Calculated properties

wurtzite AlN in P63mc, Ca atom occupying an Al lattice site adjacent to a C atom occupying a N lattice site, lowest-energy configuration for each charge state
functional: r2SCAN
remark: not checked against measurements
lowest eigenvalue of the elastic dipole tensor in charge state 0 (positive for lattice expansion): 17.1 eV
intermediate eigenvalue of the elastic dipole tensor in charge state 0 (positive for lattice expansion): 17.9 eV
largest principal value of the elastic dipole tensor in charge state 0 (positive for lattice expansion): 22.7 eV

hydroxylated wurtzite ZnO(0001) with 5.6×10¹⁴ cm⁻² bridging OH groups, reaction O-In(acac)2* + H2O → O-In(OH)(acac)* + Hacac (co-reactant's ligand exchange; following O-H* + In(acac)3 → O-In(acac)2* + Hacac; the grafted In is bonded to one O and one OH of the surface), 1.08 nm² surface cell
functional: rev-vdW-DF2//r2SCAN+rVV10
remark: not checked against measurements; the polar slab has an unscreened field
binding energy before reaction (negative if bound): -1.04 eV
E(separated products) − E(separated reactants): 0.60 eV
E_rxn at the most stable site found (separated products vs. separated reactants): 0.57 eV
reaction energy to the adsorbed product state, referenced to the separated reactants, before desorption: -0.22 eV
energy required to desorb the gaseous product: 0.81 eV

amorphous indium gallium zinc oxide with an atomic ratio of In:Ga:Zn = 1:1:2, O atom (bonded to 2 Ga and 1 Zn; 3.15 Å from the defect) at an O vacancy (charge 0; the missing O was bonded to 1 In and 2 Zn; nearest metals Zn at 1.9 Å, Zn at 2.0 Å, Ga at 2.7 Å, In at 2.7 Å and Zn at 3.5 Å)
functional: HSE06 on r2SCAN geometries
remark: such values missed their lab check; a learned potential made the glass
C_Q(¹⁷O): 5.37 MHz

gaseous HNEt2, name: diethylamine
functional: binary-encounter-Bethe (BEB) theory on G0W0 levels//ωB97X-D3(BJ)
remark: not checked against measurements
position of the maximum in the electron ionisation cross-section: 74 eV

Os in P63/mmc, Nb substitutional
functional: r2SCAN
remark: not checked against measurements
E_sol(Nb) vs. bulk Nb: -0.58 eV

hexagonal GaN, P atom occupying a N lattice site adjacent to a Fe atom occupying a Ga lattice site, lowest-energy configuration for each charge state
functional: HSE06
remark: not checked against measurements
ΔE^f (q = 0, hydrostatic, ΔV/V_0 = -1.5%): 277 meV
ΔE^f (q = 0, hydrostatic, ΔV/V_0 = +1.5%): -270 meV
change in defect formation energy at -2% biaxial strain in the (001) plane for charge state 0: 604 meV
change in defect formation energy at +2% biaxial strain in the (001) plane for charge state 0: -591 meV
change in defect formation energy at -1% strain under uniaxial stress along [100] for charge state 0, most favorable orientation: 100 meV
change in defect formation energy at +1% strain under uniaxial stress along [100] for charge state 0, most favorable orientation: -103 meV

RuAl(110) with 1.0 Cl per nm² on its terrace, etch step *Ru + *Cl → RuCl(g) (the Ru is an adatom, and takes Cl from the terrace), 1.00 nm² cell
functional: r2SCAN+rVV10
remark: r2SCAN+rVV10's magnetism here may be an artefact
ΔZPE‡: -0.01 eV

aqueous conversion of [Sn(HPO4)(OH)3(H2O)2]⁻ (octahedral, singlet, ligand bound by 1 phosphoryl O, protonated at phosphoryl O) to [Sn(H2PO4)(OH)4(H2O)]⁻ (octahedral, singlet, ligand bound by 1 phosphoryl O, protonated at phosphoryl O ×2), balanced by liquid water; ligand, in any protonation state: phosphate
functional: ωB97M-V/SMD//B3LYP-D4 with 12 explicit outer waters and a learned potential's vibrations
remark: not checked against measurements; unsure by about 10 kJ/mol
standard Gibbs free energy change at 25 °C: 1.0 kJ mol⁻¹

amorphous indium zinc oxide with an atomic In:Zn ratio of 2:1, O atom (neighbours Zn at 2.03 Å (which has 4 O), Zn at 2.08 Å (4 O), In at 2.09 Å (5 O), In at 2.17 Å (5 O); 3.36 Å from the defect) at an O vacancy (charge +2; the missing O was bonded to 3 In; nearest metals In at 2.0 Å, In at 2.3 Å, Zn at 3.3 Å, In at 3.3 Å and In at 3.6 Å)
functional: HSE06 ΔSCF on r2SCAN geometries
remark: not checked against measurements; a learned potential made the glass; the structure isn't a minimum in HSE06; includes a lasting rearrangement of the glass; without the cell's charged background, about 0.2 eV higher per unit of positive charge
oxygen 1s core-level binding energy minus its mean value in the film without defects: -0.10 eV

free-standing Hf0.5Zr0.5O2 slab (parent phase: polar orthorhombic Pca21, orientation: (101), cation layers: 8), adsorbed NH2⁻/H⁺ pairs at 1 per 37 Å² (anion on the positive face, cation on the negative), alternately stacked Hf and Zr planes, polar direction parallel to c
functional: one-shot HSE06 on r2SCAN+rVV10 orbitals and geometries
remark: not checked against measurements; the bare film is only metastable
energy of reaction of the pristine film with NH3, per charge pair formed on its faces (negative if exothermic): -2.158 eV

amorphous indium gallium zinc oxide with an atomic ratio of In:Ga:Zn = 3:1:2, Zn atom (bonded to 5 O; 3.75 Å from the defect) at an O vacancy holding two H (charge 0; as two H on metals; the missing O was bonded to 2 In, 1 Ga and 1 Zn; nearest metals In at 2.0 Å, In at 2.2 Å, Ga at 2.3 Å, Zn at 2.8 Å and Ga at 3.3 Å)
functional: LAK on r2SCAN geometries
remark: such values missed their lab check; a learned potential made the glass; includes a lasting rearrangement of the glass
C_Q (e²qQ/h) of ⁶⁷Zn: 17.2 MHz

tetragonal P4mm BaTiO3(001) ferroelectric capacitor with Al(001) electrodes under short-circuit boundary conditions, 16 cation planes thick, ending in TiO2 below and BaO above, fcc Al strained to fit the film, started as one domain, polarized toward the top interface, polarity named as it started
functional: spin-polarized r2SCAN+rVV10 on geometries relaxed without spin
remark: the same calculation in HSE06 missed its lab check; the film split into two opposed domains, so its polarization and field are only means; an electrode reconstructed; carriers spilled into the film in r2SCAN+rVV10, so barriers and fields reflect a pinned band edge, not the interface; rough, as the potential in the film isn't linear
electron barrier height for polarization directed away from the interface: -0.19 eV
Φ_n (P pointing toward the interface): -0.55 eV
Φ_p (P pointing away from the interface): 2.34 eV
Φ_p (P pointing toward the interface): 2.70 eV

the reaction cyclo[CH2CH2CH2CH2CH2CH2]* → cyclo[CH2CH2CH2CH2CH2CH]* + H* on Mo/Si-terminated tetragonal MoSi2(110)
functional: optB88-vdW//rev-vdW-DF2
remark: not checked against measurements
reaction energy E_rxn, non-interacting separate adsorbates: 0.38 eV

zinc blende GaAs in F-43m, As vacancy defect adjacent to a Se atom occupying an As lattice site, total magnetic moment 1 μB for q = -1 and 0 μB for q = -2, metastable configuration at q = -1
functional: HSE06
remark: one charge is never the lowest (negative U); the same atoms are lower as another defect; it has rearranged away from the named sites; such values missed their lab check
relaxation energy in charge state -1, from the equilibrium geometry of charge state -2: 0.13 eV
Huang–Rhys factor S for relaxation in charge state -1 from the geometry of charge state -2: 9.7
accepting-mode phonon energy ħΩ for charge state -1, along the -1/-2 configuration coordinate: 12 meV
relaxation energy in charge state -2, from the equilibrium geometry of charge state -1: 0.20 eV
Huang–Rhys factor S for relaxation in charge state -2 from the geometry of charge state -1: 13
accepting-mode phonon energy ħΩ for charge state -2, along the -1/-2 configuration coordinate: 15 meV

bare Pt(111), surface Pt atom (bonded to 9 Pt, and to C of the adsorbate; 0.1 Å above the adsorbate-free surface's top heavy atom; one of 2 alike) beside the adsorbed product of the step Ni(CO)4 → Ni(CO)3* + CO*, coverage 0.94 per nm²
functional: RPBE ΔSCF on r2SCAN+rVV10 geometries
remark: its lab check passed, but had no case like this; the program warned about the relaxation's electronic state; the product may have lower forms
Pt 4f7/2 core-level binding energy relative to E_F (calibrated against one experimental peak): 71.19 eV
Pt 4f7/2 binding energy shift relative to the substrate peak: 0.12 eV

RuSi in Pm-3m, dissolved Be, rich limits set by the pure elements or spontaneous vacancies, ignoring other compounds
functional: PBEsol on r2SCAN geometries
remark: the same calculation in r2SCAN missed its lab check; this route is in doubt
activation energy for Ru-vacancy-mediated diffusion at equilibrium under Ru-rich conditions, referenced to the most stable site: 8.12 eV
Si-rich equilibrium activation enthalpy of diffusion via V_Ru, with its most stable site as the zero of energy: 5.36 eV